| Compound | Symmetry | Case | Theory | Calculated band-gap energy [eV] |
|---|---|---|---|---|
| YPdNiIn | F-43m | (110) surface, 7.0 Å film | HSE06 | 0.00 |